DFT results

Task: estimate the DFT (PBEsol) result for NbMoCN in R3m (under 2.5 GPa pressure).
Answer: density of states N(E) averaged over approximately EF ± 0.2 eV 0.395 states/eV per atom and ⟨vF⟩ 5.236 10⁵ m/s

Q: What does r2SCAN meta-GGA give for CaMgPd2Al2 in P-3m1?
A: The density of states N(E) averaged over approximately EF ± 0.2 eV is 0.391 states/eV per atom, the Drude plasma energy ħω_p averaged over directions is 6.222 eV, the intraband plasma energy for polarisation parallel to the basal plane is 6.930 eV, the free-carrier plasma energy in the c direction is 4.482 eV, the orientation-averaged ρλ product is 11.08 10⁻¹⁶ Ω m² and the basal-plane ρλ is 9.270 10⁻¹⁶ Ω m².